First-principles data

With r2SCAN+D3(BJ), we obtain for Al_Ti (site 1 of 2) in ordered Hf₀.₂Ti₀.₈Se₁.₆Te₀.₄ in #164 (1 in 12) a density of states within about 0.4 eV of the Fermi level of 0.324 states/eV per atom.
With HSE, we obtain for LaSnSbO₆ in #149 a computed smallest direct gap of 5.151 eV.
With rev-vdW-DF2, we obtain for Al substituting for Sn in Ti3Sn in Pm-3m (1 in 8) a density of states within about 0.4 eV of the Fermi level of 1.482 states/eV per atom.
Calculations on a two-dimensional (2D) nanosheet of ordered BiSbS₀.₅Te₂.₅ in #8 (2 layers) with r2SCAN+D3(BJ) yield a cleavage energy of 0.32 J/m².
With HSE, we obtain for BaTa₂Se₅S in #8 a density of 5.687 g/cm³, a mean distance to the nearest neighbour of 2.518 Å, a lattice constant a of 12.29 Å, a lattice constant b of 4.829 Å, a lattice constant c of 9.772 Å and a β of the conventional cell of 111.1 °.
Calculations on Fr₂NaFeCl₆ in #225 with HSE yield a net magnetic moment of 0.50 μB per atom.
Calculations on HfVSn₂O₈ in #71 with HSE yield a density of 7.100 g/cm³, a mean distance to the nearest neighbour of 1.986 Å, a lattice constant a of 6.266 Å, a lattice constant b of 6.654 Å, a lattice constant c of 6.673 Å and a mean distance from V to its 6 nearest neighbours of 1.956 Å.
Calculations on Ti₂In₅ in #127 with GGA-PBEsol yield a density of states within about 0.4 eV of the Fermi level of 0.669 states/eV per atom.
With rVV10, we obtain for a two-dimensional (2D) nanosheet of RhTeCl in #12 (2 layers) a hole mass (harmonic mean over directions) of 2.342 m_e.
Calculations on the (100) surface of AgZn2BO4 in I-42m (11.8 Å film) with GGA-PBEsol yield a surface energy of 1.45 J/m².
With PET-OMAD-S (machine-learned potential), we obtain for V_Au⁰ in BaLaAuTe₃ in #63 (36-atom cell, from the pure elements) a formation energy of 0.46 eV.
With GGA-PBEsol, we obtain for Nb_Sc in 2H-ScCuO₂ (1 in 8) a substitution energy of 4.39 eV.